DFT results

Task: estimate the PET-MAD-S 1.6 (machine-learned potential) result for Au₂RhSc [P4/mmm, No. 123] (+1.5% strain applied along the [110] axis) (remark: without LO-TO splitting).
Answer: highest zone-center phonon 219 cm⁻¹

Q: What does r2SCAN+rVV10 give for Bi2S2Se [R3m]?
A: The formation energy is -0.47 eV per atom.

Q: What does MACE-MPA-0+D3(BJ) (machine-learned potential) give for Sc2MoN4 [Fddd]?
A: The formation energy is -1.16 eV per atom.

Q: What does hybrid DFT (HSE06) give for Br₆CsLiRbRh [P3m1, No. 156] (+3% isotropic strain within the (11-20) plane)?
A: The theoretical band gap is 2.88 eV.